Calculated properties

DFT (r2SCAN) predicts that Ge2HfZrO6 (I4mm) (at 6 GPa) has a mean electron mass of 0.45 electron masses.
DFT-PBEsol gives BIBO (BiB3O6) (-2.4% uniaxial strain along [001], other dimensions held) an energy relative to the unstrained cell of 4.885 meV/atom and a uniaxial stress, positive in tension of -5.191 GPa.
DFT (LDA) gives an ultrathin sheet of Ge2SSe an electron affinity of 3.55 eV.
SCAN gives W2B (I4/mcm) (-3% biaxial strain in the (001) plane, other dimensions held) a density of states within about 0.2 eV of the Fermi level of 0.473 states/eV per atom.
vdW-DF-cx gives cubic Mg2Sn (Fm-3m) (on the lattice of Mg2Pb) a lowest optical phonon at the zone centre (negative if imaginary) of 187.4 cm⁻¹.
DFT-PBE gives WO3 (Pm-3m) (+2% biaxial strain in the (001) plane) (remark: without LO-TO splitting) a top optical phonon of 540 cm⁻¹.
DFT-PBE predicts that tetragonal B2PN (P-4m2) has a volume of 8.8 Å³ per atom.
DFT-PBE gives trigonal Cu2InGaO4 (P-3m1) (+2.4% biaxial strain in the (0001) plane) an energy relative to the unstrained cell of 8.705 meV/atom and a mean in-plane stress, positive in tension of 4.356 GPa.
DFT-PBE predicts that cubic HfC (Fm-3m) (on the lattice of HfN) has a Poisson's ratio (Hill average) of 0.222, a longitudinal speed of sound in a polycrystal of 6.715 km/s, a transverse speed of sound in a polycrystal of 4.012 km/s and an elastic Debye temperature of 581.2 K. Experimentally, unstrained HfC (Fm-3m) has a Poisson's ratio of 0.17 (298 K) and a Debye temperature of 549 K (calorimetric, per gram-atom of alloy, low-temperature heat capacity).
DFT (r2SCAN) predicts that an ultrathin sheet of Zr4SSe7 has an ionization potential of 6.06 eV.
DFT-PBE gives tetragonal SrCaFe2O4 (I4/mmm) a net moment of 0.79 μB per atom.
SCAN gives orthorhombic NaLiC2 (Imm2) a calculated band gap of 3.73 eV.